DFT results

K₃TaSe₄ in No. 217; r2SCAN+rVV10; density: 4.07 g/cm³; energy above competing phases: 12 meV/atom; cohesive energy: 4.04 eV/atom
Cs2Mn3Te4 in C222; r2SCAN+rVV10; density: 5.03 g/cm³; energy above competing phases: 6 meV/atom; cohesive energy: 3.39 eV/atom